Within ωB97M(2) with measured sublimation enthalpies, the overall ALD reaction Mo(PF₃)₆(g) + 18 H₂O(g) → Mo(s) + 9 O₂(g) + 6 PH₃(g) + 18 HF(g) (remark: the same calculation in ωB97M-V missed its lab check) is found to have a ΔH(298 K) of reaction of 55.78 eV.